With DFT (r2SCAN), we obtain for Co₁₀TiAl in Imm2, No. 44 (remark: doubtful) a formation energy of -0.06 eV/atom.